Calculated properties

Compound; Symmetry; Functional; ε2^inter(0.5 eV); ε2^inter(0.75 eV); ε2^inter(1 eV); ε2^inter(1.25 eV); ε2^inter(1.5 eV); ε2^inter(2 eV)
monoclinic AgGa2La8; C2/m; DFT-r2SCAN; 99; 64; 46; 39; 34; 23